Task: estimate the PET-OMAD-S (machine-learned potential) result for gallium on the aluminum site in Al1 Au2 Mg1 [P63/mmc, #194] (1 out of 8).
Answer: substitution energy E_sub 0.31 eV

Q: What does PET-OMat-S (machine-learned potential) give for copper on the iridium site (next to 3 Ga and 6 Th) in Ga1 Ir1 Th1 [P31m, #157] (1 out of 9)?
A: The substitution energy E_sub is 1.67 eV.

Q: What does GGA-PBE give for Mg substituting for In in ScInN2 [R-3m] (under -2% of biaxial strain in the (0001) plane ({111} on the underlying cubic axes), 1 in 7) (remark: doubtful: it includes the strain energy of another functional's geometry)?
A: The substitution energy E_sub is -1.51 eV.

Task: estimate the r²SCAN result for fluorine on the oxygen site (site 1 of 2) in ordered Sn0.5Si0.5O2 [C2221, #20] (1 out of 16) (remark: doubtful: it includes the strain energy of another functional's geometry).
Answer: substitution energy E_sub 0.06 eV

Q: What does GGA-PBEsol give for Cd substituting for Al in RuCuAl2 [P4/mmm] (1 in 16)?
A: The substitution energy E_sub is 1.73 eV.

Task: estimate the vdW-DF-cx result for vanadium on the zirconium site (site 1 of 2) in ordered Hf0.25Zr0.75O2 [Immm, #71] (1 out of 6) (remark: doubtful: it includes the strain energy of another functional's geometry).
Answer: substitution energy E_sub 4.02 eV

Task: estimate the GGA-PBEsol result for nickel on the tin site in perovskite BaSnO3 (1 out of 7).
Answer: substitution energy E_sub 4.51 eV

Q: What does LDA give for bismuth on the tin site in ordered Sn0.125Si0.875 [Amm2, #38] (1 out of 4)?
A: The substitution energy E_sub is 0.96 eV.

Task: estimate the GGA-PBEsol result for B substituting for Si (site 4 of 5) in SiGe [Cm] (1 in 15) (remark: doubtful).
Answer: substitution energy E_sub 0.69 eV

Q: What does BLYP+D3(BJ) give for bismuth on the selenium site in K2 Se1 [I4/mmm, #139] ((001)-oriented, in-plane biaxial strain of +1.5%, 1 of 8 sites doped) (remark: doubtful: it includes the strain energy of another functional's geometry)?
A: The substitution energy E_sub is 3.60 eV.

Q: What does PET-OMat-S+D3(BJ) (machine-learned potential) give for nitrogen on the carbon site (site 4 of 5) in ordered Sn0.2Si0.8C [P3m1, #156] (1 out of 15)?
A: The substitution energy E_sub is -0.74 eV.

Q: What does SevenNet-0 (machine-learned potential) give for hafnium on the lithium site in Ga3 Li1 [Pm-3m, #221] (1 out of 8)?
A: The substitution energy E_sub is -0.64 eV.